DFT results

[r²SCAN] Ga₃Y₄BN₈ [P3m1, no. 156]: computed lowest direct bandgap = 0.960 eV
[PET-MAD-S 1.6 (machine-learned potential)] InGaPSb [P222₁, no. 17]: elastic-constant Debye temperature TD = 262.2 K
[r²SCAN] VMoPt₄ [Pmmm, no. 47]: density of states within about 0.2 eV of the Fermi energy = 0.627 states/eV per atom
[SCAN+rVV10] In₃Ga₂As₅ [P4/mmm, no. 123], lattice fixed to that of In₃Ga₂Sb₅ (remark: doubtful): density of states within about 0.2 eV of the Fermi energy = 0.368 states/eV per atom
[HSE12s] Cd2PtSSe2 [P-3m1]: computed VBM–CBM gap = 0.0 eV
[GGA-PBEsol] murdochite-type Mg₆MnO₈: heat of formation = -2.6 eV per atom
[HSE06] Ta₃Co₇NiAl [P3m1, no. 156]: computed VBM–CBM gap = 0.0 eV
[r²SCAN] TaNb₂CN₂ [P3m1, no. 156], lattice fixed to that of TaW₂CN₂: computed VBM–CBM gap = 0.0 eV
[r²SCAN] CsLuCl₂Br₂ [R3m, no. 160]: mass per unit volume = 4.427 g/cm³, average nearest-neighbour interatomic distance = 2.870 Å, lattice constant a = 5.079 Å, unit-cell edge length c = 27.13 Å, average of the 8 shortest interatomic distances from the Lu site = 2.892 Å
[OFR2] Y2Pt [Pnma], +2% biaxial strain in the (100) plane: computed VBM–CBM gap = 0.0 eV
[GGA-PBEsol] La2P [I4/mmm]: density of states within about 0.2 eV of the Fermi energy = 1.255 states/eV per atom
[PBEsol+DMFT] Co3Pt2Fe3 [R-3m]: maximum dynamically screened moment of a d shell in the paramagnetic state = 2.611 μ_B, largest instantaneous d-shell magnetic moment = 2.817 μ_B